With r²SCAN+U, we obtain for Rb<sub>4</sub>Co<sub>3</sub>O<sub>8</sub> (P-4, No. 81) a mass per unit volume of 4.10 g/cm^3, an energy relative to the most stable decomposition products of 176 meV/atom and a DOS(E<sub>F</sub>) of 0.32 per eV per atom.
Calculations on GdGaTeO<sub>6</sub> (P-31c, No. 163) with GGA-PBE yield a largest site-resolved magnetic moment of 6.82 Bohr magnetons, a μ_0M_s of 0.00 T and a ferromagnetic stabilization energy relative to the lowest competing magnetic order of 0.0 meV per magnetic atom.